Simulation summary

Calculations on the reaction MoCp(CO)2(NO)* → MoCp(CO)2* + NO* on Mo(110) precovered with 4.6 H per nm² (1.75 nm² cell) with optB88-vdW//rev-vdW-DF2 (remark: the same calculation in rev-vdW-DF2 missed its lab check on clean surfaces' barriers; only an estimate, as no saddle converged) yield an activation barrier from the adsorbed reactant of 0.67 eV, an energy of the transition state relative to the gas-phase reactant of -5.22 eV and an energy of the transition state less that on the clean surface, both relative to the gas of 0.21 eV. Calculations on the reaction CH₂NC* → CH₂* + CN* on Si-terminated MnP-type RhSi(011) (axes b < a < c) with optB88-vdW//rev-vdW-DF2 (remark: the same calculation in rev-vdW-DF2 missed its lab check) yield an activation barrier from the adsorbed reactant of 1.30 eV. With rev-vdW-DF2, we obtain for the elementary step CH₃CCH* → CH₃C* + CH* on RhAl(110) with mixed Al/Rh termination (remark: this method missed its lab check) an activation barrier from the adsorbed reactant of 1.93 eV and an energy of the transition state relative to the gas-phase reactant of -0.38 eV. With optB88-vdW//rev-vdW-DF2, we obtain for detachment of CH₂CHCCH₂ from surface-bound Rh(CH₂CHCCH₂), with both CH₂CHCCH₂ and Rh staying adsorbed, on Rh(211) (remark: the same calculation in rev-vdW-DF2 missed its lab check) an activation barrier from the adsorbed reactant of 0.44 eV. With rev-vdW-DF2, we obtain for I abstraction from adsorbed SiI₂OC(CH₃)(CHC(CH₃)(O)), giving SiIOC(CH₃)(CHC(CH₃)(O))* + I*, on Si-terminated CoSi₂(111) (remark: this method missed its lab check) an activation barrier from the adsorbed reactant of 0.04 eV. Calculations on H atom transfer from adsorbed HN(CH₃)₂ to the Si-terminated (112) surface of tetragonal WSi₂, leaving N(CH₃)₂* with RPBE//rev-vdW-DF2 yield an activation barrier from the adsorbed reactant of 1.02 eV and an energy of the transition state relative to the gas-phase reactant of 0.32 eV. Calculations on the reaction CH2OH* → CH2* + OH* on Al-terminated RuAl(100) with optB88-vdW//rev-vdW-DF2 (remark: the same calculation in rev-vdW-DF2 missed its lab check) yield an activation barrier from the adsorbed reactant of 0.51 eV. With RPBE//rev-vdW-DF2, we obtain for the reaction AlCl* → Al* + Cl* on the Al/Ir-terminated IrAl(110) surface an activation barrier from the adsorbed reactant of 1.47 eV and an energy of the transition state relative to the gas-phase reactant of -1.51 eV. With RPBE//rev-vdW-DF2, we obtain for the loss of one H atom from adsorbed AlH₃Cl to the Ru(0001) surface, leaving AlH₂Cl* and H* an activation barrier from the adsorbed reactant of 0.09 eV. Calculations on δ-Ni₂Si(100) (axes b < a < c), Ni-terminated: cyclo[C(CH₂CH₃)(SiH₃)CHCHCHCH]* → cyclo[C(CH₂CH₃)(SiH₂)CHCHCHCH]* + H* with RPBE//rev-vdW-DF2 (remark: it probably has a faster way to split) yield an activation barrier from the adsorbed reactant of 0.02 eV and an energy of the transition state relative to the gas-phase reactant of -1.42 eV. Calculations on dissociation of adsorbed TiHCl₃ into TiCl₃* and H* on Al-terminated Al₃Ti(110) with RPBE//rev-vdW-DF2 yield an activation barrier from the adsorbed reactant of 0.71 eV. With rev-vdW-DF2, we obtain for Ta(CH₃O)₃(NH)(ads) → Ta(CH₃O)₃N(ads) + H(ads) on ε-TaN(101̄1) (N termination) (remark: this method missed its lab check) an activation barrier from the adsorbed reactant of 0.73 eV. With optB88-vdW//rev-vdW-DF2, we obtain for the elementary step SiHI₂* → SiI₂* + H* on the Si-terminated (011) surface of IrSi (axes b < a < c) (remark: the same calculation in rev-vdW-DF2 missed its lab check) an activation barrier from the adsorbed reactant of 0.44 eV. With RPBE//rev-vdW-DF2, we obtain for dissociative splitting of P2(ads) to 2 P(ads) over Si-terminated Mo₃Si (110) (remark: a bond is so stretched that an adsorbate may be little more than its pieces) an activation barrier from the adsorbed reactant of 0.27 eV. Calculations on the loss of one H atom from adsorbed CH₃C to the Pt(111) surface, leaving CH₂C* and H* with rev-vdW-DF2 (remark: this method missed its lab check) yield an activation barrier from the adsorbed reactant of 1.11 eV. Calculations on the reaction Mo(NH3)Cl2* → MoCl2* + NH3* on Mo/N-terminated β-Mo2N(001) with r²SCAN+rVV10//rev-vdW-DF2 (remark: the same calculation in rev-vdW-DF2 missed its lab check) yield an activation barrier from the adsorbed reactant of 0.94 eV.